Compound  Case  Theory  Remark  co-adsorption energy of the two reactant molecules (negative if bound) [eV]
β-Si3N4(0001) (NH2: 6.0 nm⁻², NH: 6.0 nm⁻²)  etch step (*N)2(*NH)SiCl + HF(g) + H2O(g) → (*N)2(*NH)SiF + HCl(g) + H2O(g) (HF replacing Cl, with H2O as the proton's relay), computational cell spanning 1.50 nm² in the surface plane  HSE06-D3(BJ)//r²SCAN+rVV10  not checked against measurements  -1.33